{"formula": "amorphous InGaZnO4 of low density (5.53 g/cm³)", "case": "Ga atom (bonded to 4 O; 2.49 Å from the defect) at an O vacancy holding one H (charge +1; as H on metal; the missing O was bonded to 1 In and 2 Ga; nearest metals Ga at 1.7 Å, In at 2.2 Å, Ga at 2.5 Å, Zn at 3.0 Å and Ga at 3.5 Å)", "xc": "LAK on r2SCAN geometries", "remark": "such values missed their lab check; a learned potential made the glass", "⁷¹Ga quadrupole coupling C_Q (eQV_zz/h) [MHz]": 18.6}